First-principles data

Within PET-OMAD-S (machine-learned potential), In$_{5}$PAsSb$_{3}$ (Imm2) is found to have a volume of 31.3 Å³/atom.